Computed values

hybrid DFT (HSE06) predicts that intermetallic Pt3Cu7 (space group C2/m, monoclinic) has a calculated band-gap energy of 0.00 eV.